Simulation summary

Calculations on interstitial H in amorphous In-Ga-Zn oxide (In:Ga:Zn = 2:1:3) (charge +1, as a hydroxyl whose O is bonded to In at 2.15 Å, In at 2.17 Å, In at 2.40 Å, with the next O 1.72 Å from H) with r²SCAN (remark: a learned potential made the glass; this method's wavenumbers just missed their lab check) yield a harmonic O-H stretching frequency of 3141 cm^-1, an O-H bond length of 0.994 Å and a H Bader charge of 0.63 e.